Computed values

acac/Rh(211), 1.78 nm² cell, acac: acetylacetonate | rev-vdW-DF2 (remark: a forced packing, past saturation) | work function Φ at 4.5 nm⁻² 3.96 eV | Δq_Bader per adsorbate (mean, negative for electron gain) at 4.5 nm⁻² -0.52 e
aqueous cleavage of the Ti-N bond of Ti(NH2)3-NHTi(NH2)3 (a cluster model of a nitrogen-rich nitride of Ti) by HF, 3 additional explicit waters, etchant concentration 1 mol/L, via initial coordination of the entering group to the metal | LC-ωPBE-D3(BJ)/SMD//B3LYP-D4 (remark: this method missed its lab check; includes the metal's uptake of water; the metal may hold too few waters; forms with a further bridge, which can be much lower, were left out) | Gibbs free energy of the reactant complex relative to the separated reactants at 25 °C -412.6 kJ mol⁻¹ | Gibbs free energy change at 25 °C from the separated reactants to transition state 1 (Ti-F bond-forming step) -409.6 kJ mol⁻¹ | G_rel of the intermediate after coordination of a new non-water ligand to the metal and before bond cleavage (25 °C, reference: separated reactants) -445.6 kJ mol⁻¹ | Gibbs energy of the Ti–N cleavage transition state (TS2) at 25 °C measured from the reactants at infinite separation -415.3 kJ mol⁻¹ | G_rel of the product complex (25 °C, reference: infinitely separated reactants) -437.0 kJ mol⁻¹
4H-polytype SiC(11-20) covered by H, reaction SiCl2(g) + H* → SiHCl2* (insertion in a surface bond) at a surface Si atom, lateral cell area of 1.07 nm² | RPBE//r²SCAN+rVV10 (remark: not checked against measurements) | energy barrier measured from the adsorbed state 1.03 eV | apparent barrier referenced to separated reactants 1.09 eV | reverse reaction barrier 1.78 eV | overall activation energy, largest rise from any state to a later one 1.09 eV
aqueous-phase Si–N bond breaking by HF in silicon nitride modeled by the Si(NHSiH3)(NH2)2-NHSiH3 cluster, explicit solvation by 3 further H2O, 1 mol dm⁻³ etchant, by an associative mechanism | PBE0-D3(BJ)/SMD//B3LYP-D4 (remark: this method missed its lab check) | Gibbs free energy of the reactant complex relative to the separated reactants at 25 °C -3.2 kJ mol⁻¹ | Gibbs free energy change at 25 °C from the separated reactants to transition state 1 (Si-F bond-forming step) 19.4 kJ mol⁻¹ | Gibbs free energy of the first intermediate (adduct) relative to the separated reactants at 25 °C -42.9 kJ mol⁻¹ | ΔG of the second intermediate vs. separated reactants (adduct, 25 °C) 18.2 kJ mol⁻¹ | ΔG(separated reactants → adduct IM3) at 25 °C -6.6 kJ mol⁻¹ | G_rel of the product complex (25 °C, reference: infinitely separated reactants) -67.9 kJ mol⁻¹
clean W(110), reaction HfCp(NMe2)3 → Hf(C5H5)(NMe2)2* + NMe2* (HfCp(NMe2)3 = (cyclopentadienyl)tris(dimethylamido)hafnium) at a full inhibitor layer of butanal (bound by butanal → C4H7O* + ½ H2; 4.0 per nm²), 1.48 nm² supercell, gas pressure 10 Pa | transition-state theory on optB88-vdW//r²SCAN+rVV10 (remark: not checked against measurements; from a constrained structure, not a true saddle; the inhibitors move aside, over an unknown barrier; with estimated vibrations) | log10 k_fwd (k_fwd in s⁻¹, adsorbed reactant) at 250 °C -26.8
initially clean w-ZnO(10-10) after exchanging 0.7 O per nm² for 2 F each, A = 1.34 nm² per surface cell | HSE06//r²SCAN+rVV10 | slab VBM vs. vacuum -6.97 eV | lowest empty electronic level of the slab, measured from vacuum -4.41 eV
Ti-site-substituted SrTiO3 in the perovskite structure (1 Zr per 4 f.u.), P4 phase, (001) film, biaxial strain of -3%, a ≤ b in pseudocubic notation | r²SCAN+rVV10 (remark: not checked against measurements; for one orientation of the dopants; omits the quantum motion that keeps real SrTiO3 non-polar; includes local shifts around the defects) | average Ti polar off-centering along a 0.000 Å | mean polar displacement Δ_Ti along b 0.000 Å | average polar displacement of Ti along c 0.122 Å
amorphous HfO2 surface with an OH density of 6.7 nm⁻², reaction C6H5S* + H2O → PhSH + OH* at a full inhibitor layer of benzenethiol (bound by PhSH + OH* → C6H5S* + H2O; 4.2 per nm²), slab cell with a surface area of 1.19 nm² | optB88-vdW//r²SCAN+rVV10 (remark: r2SCAN+rVV10 missed its lab check on layers' densities and losses; one patch of a glass that a learned potential made) | adsorbed-product state energy with respect to the isolated reactants -0.80 eV | ΔEr for non-interacting reactants going to non-interacting products 0.16 eV | desorption energy of the gaseous by-product 0.96 eV
amorphous Ta2O5 surface with an OH density of 4.7 nm⁻², reaction C4H10O3P* + H2O → BuPO3H2 + OH* at a full inhibitor layer of butylphosphonic acid (bound by BuPO3H2 + OH* → PC4H10O3* + H2O; 4.7 per nm²), 1.27 nm² supercell, gas pressure 10 Pa | transition-state theory on rev-vdW-DF2//r²SCAN+rVV10 (remark: r2SCAN+rVV10 missed its lab check on layers' densities and losses; a higher saddle may lie on the way; no saddle was found; one patch of a glass that a learned potential made; the barrier from the intact adsorbed state is unknown; the reference surface relaxed to a lower form; the slab has a lower form) | base-10 logarithm of the reactive sticking coefficient, 250 °C -6.7
amorphous TiO2 surface with an OH density of 4.1 nm⁻², reaction [C6H5N]H* + Ru(EtCp)2 → [C6H5N]Ru(EtCp)* + EtCpH (Ru(EtCp)2 = bis(ethylcyclopentadienyl)ruthenium) at a full inhibitor layer of aniline (bound by aniline + OH* → C6H6N* + H2O; 2.7 per nm²), less one molecule per cell,, 1.46 nm² supercell, gas pressure 10 Pa | transition-state theory on rev-vdW-DF2//r²SCAN+rVV10 (remark: not checked against measurements; an unconfirmed saddle; one patch of a glass that a learned potential made; with estimated vibrations) | log10 k_fwd (k_fwd in s⁻¹, adsorbed reactant) at 250 °C -7.0
surface reaction COH_ads → OH_ads + C_ads at the Al-terminated (110) surface of Al3Ti | harmonic transition-state theory on r²SCAN+rVV10//rev-vdW-DF2 (remark: the same calculation in rev-vdW-DF2 missed its lab check on barriers) | decadic logarithm of the forward rate coefficient in s⁻¹ at 200 °C 8.8 | decadic logarithm of the forward rate coefficient in s⁻¹ at 300 °C 9.5 | decadic logarithm of the forward rate coefficient in s⁻¹ at 400 °C 10.0
Mo(NH3)Br* decomposition to Mo(NH3)* + Br* over Mo/N-terminated β-Mo2N(001) | RPBE//rev-vdW-DF2 (remark: this method puts whole depositions too far uphill) | surface reaction energy ΔE, each adsorbate in its own cell 0.19 eV
monoclinic ZrO2 in P2_1/c, vacancy on the Zr sublattice, charge -1, spin 1/2, about C1 symmetry, nucleus: O with 1 O at 1.31 Å and 2 Zr at 2.20 to 2.39 Å, 1.31 Å from the atom with the most spin | r²SCAN on HSE06 geometries (remark: the state is in doubt) | ¹⁷O NQCC -13.8 MHz | N↑ − N↓ in the atom's Voronoi cell 0.327 electrons
the gas-phase reaction La(iPrCp)3 + NH3 → La(iPrCp)2(NH2) + iPrCpH | transition-state theory on r²SCAN-D4//PBE0-D3(BJ) (remark: not checked against measurements; the saddle lies below the separated products; the barrier from the reactants' complex may be much higher) | log10 of the reaction frequency per molecule (s⁻¹) in 100 Pa of co-reactant at 200 °C -5.9 | log10 of the reaction frequency per molecule (s⁻¹) in 100 Pa of co-reactant at 300 °C -4.5 | log10 of the reaction frequency per molecule (s⁻¹) in 100 Pa of co-reactant at 400 °C -3.4
hydroxylated α-quartz SiO2(0001) (9.7 geminal silanols/nm²), etch step (*O)Si(OH)3 + H2O(g) → *OH + Si(OH)4(g) (H2O breaking the last Si-O back bond, with a neighbouring group of the surface as the proton's relay; once the site has reacted with 1 H2O), 1.44 nm² slab model | HSE06-D3(BJ)//r²SCAN+rVV10 with a CCSD(T) cluster correction (remark: not checked against measurements) | energy of adsorption before reaction (negative = favourable) -0.59 eV | ΣE(isolated products) − ΣE(isolated reactants) 0.86 eV | reaction energy before product desorption (relative to isolated reactants) -0.15 eV | desorption energy of the gas-phase product 1.01 eV
H2 on a free-standing WSe2 monolayer, non-dissociative adsorption, θ = 0.66 nm⁻² | r²SCAN+rVV10 | closest nonbonded contact between adsorbate H and surface Se 3.38 Å | largest Δr(H–H) upon adsorption 0.002 Å